PBE0-D3(BJ) on r2SCAN+rVV10 geometries gives the reaction As-Se + HCl → As-Cl + H-Se of one molecule with one As-Se bond in As2Se3 with an amorphous structure (at one 2.43 Å bond selected for low transition-state and product energies, attacked As coordinated by 3 Se, leaving Se by 2 As, As–Se–As angle 88°) (remark: barely checked against measurements; a learned potential made the glass; probably about 0.2 eV too low, to judge by coupled cluster on molecules; the highest of 2 saddles; a higher saddle may lie on the way) an E(TS) − E(free molecule) − E(empty glass) of 0.46 eV and an E_act with respect to the molecule's most favorable state next to the bond of 0.59 eV.

rev-vdW-DF2 predicts that Ru(dmpd)2 adsorbed on Ru(0001) precovered with 10.1 H per nm² (1.59 nm² cell, dmpd: 2,4-dimethylpentadienyl) (remark: the search may have missed a lower arrangement of the layer) has a longest intra-adsorbate Ru-C bond length of 2.50 Å and a C–H bond distance in the adsorbate of 1.14 Å.